parallel bilayer of SnS2 on ZrS2 with its upper layer shifted 7/12 of the cell's long diagonal from AbC CaB stacking, sites lettered from the bottom, anions in capitals, strained to a common lattice, AbC AbC is at 1/3 by r2SCAN+rVV10 (remark: not checked against measurements) -> energy relative to AbC AbC stacking 18.55 meV per unit cell, interlayer spacing between the facing atomic planes 3.151 Å, electrostatic potential step (vacuum above minus below) -17.9 mV
the gas-phase dissociation MoO2I → MoO2 + I by r2SCAN-D4//ωB97X-D3(BJ) (remark: not checked against measurements) -> bond dissociation energy at 0 K 3.27 eV
the Σ85 (760)[001] symmetric tilt grain boundary in fcc Cu by LAK + Landauer transport (remark: the same calculation in r2SCAN missed its lab check; a lower structure may exist; may depend on the cell's size) -> specific resistance 0.0469 fΩ m², mean electron reflection probability 5.20 %, Landauer conductance per area 1.109 ×10¹⁵ S/m²
Ru2Si (space group Pnma), r²SCAN geometry, b < a < c setting by r2SCAN with spin–orbit coupling + Boltzmann transport with a constant mean free path (remark: the same calculation in r2SCAN missed its lab check; a component's sign depends on the scattering that is assumed) -> ordinary weak-field Hall coefficient at 295 K (negative if electron-like) (field along a) 1.64 ×10⁻¹⁰ m³/C, ordinary weak-field Hall coefficient at 295 K (negative if electron-like) (field along b) 1.48 ×10⁻¹⁰ m³/C, ordinary weak-field Hall coefficient at 295 K (negative if electron-like) (field along c) -0.128 ×10⁻¹⁰ m³/C, ordinary weak-field Hall coefficient at 295 K (negative if electron-like) (averaged over directions) 0.996 ×10⁻¹⁰ m³/C
TiSi2 (titanium disilicide) (space group Fddd), substrate-free layer, 1.7 nm thick, parallel to the (001) plane, 8-atomic-layer slab with an ordered overlayer of 5.1 O atoms per nm² adsorbed on its upper surface, axes chosen so that a < b < c by RPBE on rescaled r2SCAN geometries -> density of states at the Fermi level (per atom of the conductor) 0.466 states/(eV atom)
gas-phase reaction AlH3(N(CH3)3) → AlH2(N(CH3)3) + H by a collision-limit estimate on ωB97M-V//PBE0-D3(BJ) with Lindemann falloff (remark: not checked against measurements) -> log10 of an upper bound on the rate constant in s⁻¹ (300 °C, in 100 Pa of N2) -17.5
amorphous InGaZnO4, Zn atom (bonded to 4 O; 3.28 Å from the defect) at an O vacancy holding one H (charge -1; as H on metal; the missing O was bonded to 2 Ga and 2 Zn; nearest metals Zn at 2.0 Å, Ga at 2.0 Å, Zn at 2.0 Å, Ga at 2.4 Å and Zn at 3.3 Å) by LAK on r2SCAN geometries (remark: such values missed their lab check; a learned potential made the glass; metals trap two of the electrons, and in HSE06 such forms are almost never as stable as charge +1; the sign means little, as η is near 1) -> quadrupole coupling C_Q of ⁶⁷Zn 24.2 MHz
gaseous ZrBr, name: zirconium monobromide by CCSD(T)//ωB97X-D3(BJ) (remark: not checked against measurements) -> anion vertical detachment energy 1.38 eV
TiN (titanium(III) nitride) (space group Fm-3m), substrate-free layer, 0.61 nm thick, parallel to the (111) plane, thickness 5 atomic layers, two Ti-terminated surfaces, T = 300 K, I ∥ [1-21] by PBEsol on rescaled r2SCAN geometries (remark: not checked against measurements) -> ballistic conductance per width 5.69 G₀/nm, ballistic conductance per cross-sectional area 0.726 ×10¹⁵ S/m², ratio to the bulk's ballistic conductance per area 0.560, ratio to the bulk's conductivity (at the same constant relaxation time) 0.219, share of the ballistic conductance in the majority spin channel 29 %
HfZrO4 (space group Pc), interstitial N, polar orthorhombic phase, Hf and Zr in alternate (001) planes, charge -3, on the O site with 2 Zr at 2.04 to 2.16 Å and 1 Hf at 2.13 Å, atom: Hf with 6 O at 2.04 to 2.37 Å and 1 N at 2.07 Å, 2.1 Å from the defect by r2SCAN ΔSCF (remark: such values missed their lab check, which had only other elements; metastable, as the same atoms form a lower defect; the frozen core may make Hf's shifts 10 to 20% too large) -> core-level Hf 4f binding-energy shift (relative to the perfect crystal) -0.69 eV, initial-state part of the Hf 4f shift (relative to the perfect crystal) -0.54 eV, final-state (screening) part of the Hf 4f shift (relative to the perfect crystal) -0.15 eV
4H-SiC (space group P63mc), F on C's site next to a vacancy of Si, 4H polytype, charge +2, spin 3/2, on the hexagonal site of Si and the quasi-cubic site of C, about Cs symmetry, nucleus: Si with 4 C at 1.85 to 1.90 Å, 1.85 Å from the atom with the most spin, mean of 2 alike, the higher in isotropic coupling's size of 2 such by HSE06 (remark: a state with opposed spins is lower; not HSE06's ground state; the isotropic part lacks core polarization) -> principal ²⁹Si hyperfine value (smallest in size) 10.8 MHz, principal ²⁹Si hyperfine value (middle in size) 11.1 MHz, principal ²⁹Si hyperfine value (largest in size) 11.3 MHz
In-Ga-Zn oxide (amorphous, 1:2:1 metal atomic ratio), O atom (bonded to 1 In and 2 Ga at 1.85 to 2.13 Å), no defects, quench #3 by HSE06 on r2SCAN geometries (remark: such values missed their lab check; a learned potential made the glass) -> quadrupole coupling C_Q of ¹⁷O 4.55 MHz